First-principles data

CuCo2O4 [No. 141], transition: Néel / HSE06 fit to orders / paramagnetic Curie temperature θp by energy-mapping analysis with HSE06 -17 K
Mg3Mn2O5 [No. 166], transition: Néel / HSE06 fit to orders / paramagnetic Curie temperature θp by energy-mapping analysis with HSE06 -321 K